Simulation summary

With DFT-LDA, we obtain for Sn4PtS10 (space group C2/m) a hole mass (harmonic mean over directions) of 1.418 m_e.

Calculations on a Ta atom occupying a Sc lattice site (14-fold site) in Pd2PtSc4Zn (space group R-3m) (1 in 16) with hybrid DFT (HSE06) (remark: doubtful: it includes the strain energy of another functional's geometry) yield a substitution energy of 2.05 eV.